First-principles data

RhH(CO)2 adsorbed on Rh(111); rev-vdW-DF2; shortest bond from adsorbate Rh to surface Rh: 2.53 Å; shortest bond from adsorbate C to surface Rh: 2.00 Å; shortest bond from adsorbate H to surface Rh: 1.75 Å; Rh-O bond length within the adsorbate: 2.21 Å; longest C-O bond length within the adsorbate: 1.24 Å; Rh-C bond length within the adsorbate: 1.94 Å